DFT results

r²SCAN+rVV10 run on Zn cluster of 5 atoms on β-Si₃N₄(101̄0) carrying 4.5 NH₂/nm² and 4.5 NH/nm², most stable cluster geometry obtained, surface reaction not included (remark: this method missed its lab check; may include a change of the surface itself) finished: energy required to detach a single atom from the cluster onto the bare surface as an isolated adatom = 0.36 eV
GGA-PBEsol run on Cu_3/θ-TaN(0001) with 1 ML NH occupying the next N sites, most stable cluster geometry obtained, surface reaction not included (remark: the same calculation in r2SCAN+rVV10 missed its lab check; rests on an intact structure that is metastable against reacting with the surface; an idealized termination) finished: energy required to detach a single atom from the cluster onto the bare surface as an isolated adatom = 0.92 eV
GGA-PBEsol run on 6-atom rhenium cluster supported on monolayer HfS₂ in the 1T phase, most stable cluster geometry obtained, surface reaction not included (remark: the same calculation in r2SCAN+rVV10 missed its lab check; a much lower form may have been missed; a larger cell may hold a lower, longer shape; rests on an intact structure that is metastable against reacting with the surface; the flat form isn't level) finished: energy required to detach a single atom from the cluster onto the bare surface as an isolated adatom = 2.22 eV